First-principles data

compound; space group; functional; result
P₄Rh₇Y₃; C2/m; r²SCAN; "L* (CIELAB colour) 77; CIELAB a* -1; CIELAB b* 5; C*ab 5"
Cr₃GaN; P2₁/m; r²SCAN; ρλ along the worst axis 96.2 ×10⁻¹⁶ Ω m²